Simulation summary

1. CuGaAl4Se8 (P-42m): r2SCAN meta-GGA electrons per atom (filled shells, Se 4p) 4.6, band centre from the valence band top (filled shells, Se 4p) -3.50 eV
2. YbHCl (P4/nmm, #129): r2SCAN meta-GGA electrons per atom (filled shells, Yb 5d) 1.2, band centre from the valence band top (filled shells, Yb 5d) -5.72 eV, electrons per atom (filled shells, Yb 4f) 13.9, band centre from the valence band top (filled shells, Yb 4f) -0.09 eV, electrons per atom (filled shells, H 1s) 1.1, band centre from the valence band top (filled shells, H 1s) -5.01 eV
3. Pt2PdIn (I-4m2): r2SCAN meta-GGA electrons per atom (filled shells, Pt 5d) 9.1, band centre from the Fermi level (filled shells, Pt 5d) -2.87 eV, electrons per atom (filled shells, Pd 4d) 9.3, band centre from the Fermi level (filled shells, Pd 4d) -2.78 eV, electrons per atom (filled shells, In 5s) 1.1, band centre from the Fermi level (filled shells, In 5s) -6.58 eV
4. Ruddlesden–Popper NaPrTiO4: r2SCAN meta-GGA electrons per atom (filled shells, Pr 5d) 1.2, band centre from the valence band top (filled shells, Pr 5d) -2.10 eV, electrons per atom (filled shells, Ti 3d) 2.0, band centre from the valence band top (filled shells, Ti 3d) -3.06 eV, electrons per atom (filled shells, O 2p) 4.9, band centre from the valence band top (filled shells, O 2p) -1.91 eV
5. Ca2RhIr3Sn4 (P-4m2, #115): r2SCAN meta-GGA electrons per atom (filled shells, Sn 5p) 2.8, band centre from the Fermi level (filled shells, Sn 5p) -3.57 eV
6. LaRhIn3 (Pnma, #62): r2SCAN meta-GGA electrons per atom (filled shells, In 5s) 1.1, band centre from the Fermi level (filled shells, In 5s) -5.66 eV, electrons per atom (filled shells, In 5p) 2.0, band centre from the Fermi level (filled shells, In 5p) -2.78 eV
7. Tl2SrNpS4 (P2/m, #10): r²SCAN+rVV10 electrons per atom (filled shells, S 3p) 4.7, band centre from the valence band top (filled shells, S 3p) -2.30 eV
8. CaHoCuS3 (Cmcm, #63): r2SCAN meta-GGA electrons per atom (filled shells, Ho 5d) 2.0, electrons per atom (filled shells, Cu 3d) 9.7, band centre from the valence band top (filled shells, Cu 3d) -2.01 eV, electrons per atom (filled shells, S 3p) 5.0, band centre from the valence band top (filled shells, S 3p) -3.03 eV
9. K3TlPa2Te6 (C2/m, #12): r²SCAN+rVV10 electrons per atom (filled shells, K 3p) 6.0, band centre from the valence band top (filled shells, K 3p) -14.41 eV, electrons per atom (filled shells, Tl 6s) 1.9, band centre from the valence band top (filled shells, Tl 6s) -4.56 eV, electrons per atom (filled shells, Tl 6p) 1.2, electrons per atom (filled shells, Pa 6d) 2.5
10. Zr4CuC2N (R-3m, #166): r2SCAN meta-GGA electrons per atom (filled shells, N 2p) 4.2, band centre from the Fermi level (filled shells, N 2p) -4.58 eV
11. HfZr2Fe9 (R-3m, #166): r2SCAN meta-GGA electrons per atom (filled shells, Hf 5d) 3.1, band centre from the Fermi level (filled shells, Hf 5d) -2.42 eV, electrons per atom (filled shells, Zr 4d) 3.2, band centre from the Fermi level (filled shells, Zr 4d) -2.31 eV, electrons per atom (filled shells, Fe 3d) 6.8, band centre from the Fermi level (filled shells, Fe 3d) -2.47 eV
12. ZrNb3(PO4)6 (R3, #146): r2SCAN meta-GGA electrons per atom (filled shells, O 2p) 4.9, band centre from the valence band top (filled shells, O 2p) -6.24 eV